Ho3CuSiS7 (P63): calculated and measured properties

Lattice constant a: calculated: GGA-PBEsol 9.764 Å | lab: 9.814 Å (hexagonal); 9.81 Å (hexagonal)
Lattice constant c: calculated: GGA-PBEsol 5.586 Å | lab: 5.642 Å (hexagonal)